| compound | case | theory | remark | adsorption energy E_ads (negative = exothermic) [eV] |
|---|---|---|---|---|
| SiF₄/α-quartz SiO₂(0001) (bare, Si–O–Si-terminated) | non-dissociative adsorption, θ = 0.70 nm⁻² | rev-vdW-DF2//r²SCAN+rVV10 | not checked against measurements | -0.20 |